Simulation summary

When a single Zr adatom at an A step (with a square microfacet) of Hf(0001) is calculated with PBEsol, the distance to the nearest Hf atom at the step's foot is 2.91 Å and the magnitude of the Hirshfeld spin moment at the step's foot is 0.00 μ_B.